First-principles data

In2Ge2O7 (space group Fd-3m), neutral Ge vacancy, 44-atom supercell by PBE → total magnetic moment per cell 4 μB, max. atomic spin moment m_s 0.422 μB
ScZnInO4 (space group R3m), Zn-site Au, sublattice concentration 1/4 by PBE → total magnetic moment per cell 1 μB, max. atomic spin moment m_s 0.396 μB